We ran DFT-HSE06 on Cd2PbZnSTe3 in Amm2 and found that its calculated minimum direct energy gap is 0.975 eV.
We ran HISS on RuPt in P4/mmm and found that its lowest zone-centre optic mode frequency (negative when imaginary) is 170.3 cm-1.
When VPt in P4/mmm is calculated with DFT (LDA), the average DOS within approximately ±0.2 eV of the Fermi level is 0.669 states/eV per atom and the Fermi-surface average of vF is 4.759 10⁵ m/s.
When hexagonal-diamond germanium (uniaxial [1-100] strain of -2%) is calculated with DFT-PBEsol, the elastic strain energy is 3.749 meV/atom and the axial stress under uniaxial loading (tensile positive) is -2.583 GPa.
We ran RS-DDH+SOC on BiVO4 (bismuth vanadate) in Pbcn and found that its calculated band gap Eg is 3.71 eV.
When Sr2Co6Al3Ga in P-6m2 is calculated with DFT-PBEsol, the bulk modulus B is 112 GPa.
When ordered Cd0.8Hg0.2Se0.4Te0.6 in Imm2 is calculated with PET-OMat-S (machine-learned potential) (remark: without LO-TO splitting), the highest Γ-point phonon frequency is 164 cm-1.
We ran DFT-PBEsol on Ti2SiC in P4/mmm (-0.5% uniaxial strain along [100]) and found that its average DOS within approximately ±0.2 eV of the Fermi level is 0.213 states/eV per atom, its Fermi-surface average of vF is 3.316 10⁵ m/s, its elastic strain energy is 0.215 meV/atom and its axial stress under uniaxial loading (tensile positive) is -1.052 GPa.
We ran SG4 on ZrV2Ga4 in I4/mmm and found that its E_f is -0.49 eV atom⁻¹.
When BaSrCdP2 in Cmc2_1 is calculated with GLLB-SC, the calculated band gap Eg is 1.97 eV.
We ran TASK on Cd6BeS7 in R3m and found that its harmonic mean of the directional hole effective masses is 0.570 mₑ.
We ran DFT-PBEsol on Pb2Ag2SeTeF2 in P4mm and found that its G_VRH is 22.96 GPa, its Hill-averaged Young's modulus is 61.35 GPa, its C11 is 100.6 GPa, its C12 is 49.46 GPa and its C13 is 50.90 GPa.
We ran DSH on Ga2Al4PNAs4 in Cm (+4.5% shear, axes [001] and [010]) and found that its calculated minimum direct energy gap is 1.138 eV.
When CrWPt8Pd2 in Fmmm is calculated with BLYP, the average DOS within approximately ±0.4 eV of the Fermi level is 1.085 states/eV per atom, the spin polarisation in the vicinity of the Fermi level is 13.15 % and the largest on-site spin moment is 2.191 μB.
We ran DFT-PBEsol on CoPt2Cu in Pmmm and found that its average DOS within approximately ±0.2 eV of the Fermi level is 0.888 states/eV per atom, its Fermi-surface average of vF is 3.486 10⁵ m/s, its spin polarisation in the vicinity of the Fermi level is -56.48 %, its G_VRH is 100.4 GPa, its Hill-averaged Young's modulus is 264.3 GPa and its largest on-site spin moment is 1.989 μB.
When Cu2MnI4 in I-42m is calculated with PBEsol+DMFT, the calculated band gap Eg is 2.73 eV.
When PbSn2ZnSe2S2 in Cm is calculated with PBEsol0+SOC, the calculated band gap Eg is 1.65 eV.
We ran rVV10 on ordered Bi2Se0.5Te2.5 in C2/m and found that its bulk modulus B is 34 GPa.
When Ta2GaB in Cm is calculated with r²SCAN+D3(BJ), the volume is 14.7 A^3/atom.
When Ti6CSb2 in P-62m is calculated with DFT-PBEsol (remark: without LO-TO splitting), the highest Γ-point phonon frequency is 494 cm-1.
We ran DFT (LDA) on PtF2Br2 in Cmmm and found that its lowest zone-centre optic mode frequency (negative when imaginary) is 97.34 cm-1.
We ran DFT-r2SCAN on BaSiTe3 in C2/m and found that its calculated band gap Eg is 1.24 eV.
When BaAu2 in P6/mmm is calculated with DFT-r2SCAN, the average DOS within approximately ±0.2 eV of the Fermi level is 0.314 states/eV per atom.
We ran DFT-r2SCAN on hexagonal zirconium monoxide in P-62m (uniaxial [1-100] strain of +1.6%) and found that its cell length a is 5.344 Å, its unit-cell parameter c is 3.179 Å, its density ρ is 6.861 g/cm3, its mean nearest-neighbour (NN) spacing is 2.187 Å, its d_min(O–first shell) is 2.144 Å and its maximum distance from O to its first-shell neighbors is 2.274 Å.
When ZrPtGa in P6_3/mmc (uniaxial [11-20] strain of +0.75%) is calculated with PET-MAD-S 1.6 (machine-learned potential), the lowest zone-centre optic mode frequency (negative when imaginary) is -56.50 cm-1.
We ran DFT-r2SCAN on W2P3 in P-6m2 and found that its average DOS within approximately ±0.2 eV of the Fermi level is 0.228 states/eV per atom.
We ran DFT-PBEsol on V2Co3Ni in Cmmm and found that its bulk modulus B is 259 GPa.
When OsOBr2 in Immm (on the lattice of OsOCl2) is calculated with vdW-DF-cx, the lowest zone-centre optic mode frequency (negative when imaginary) is 109.6 cm-1.
When Pb2CdSnTe4 in P4mm is calculated with optPBE-vdW, the E_f is -0.35 eV atom⁻¹.
We ran DFT-PBEsol on Al3Ga2P3Se3 in Pmm2 and found that its bulk modulus B is 56 GPa.
We ran DFT-r2SCAN on BeZn4S4Te in R3m and found that its calculated minimum direct energy gap is 0.749 eV.
When YZnGa in P6_3mc is calculated with HSE12 (remark: without LO-TO splitting), the highest Γ-point phonon frequency is 216 cm-1.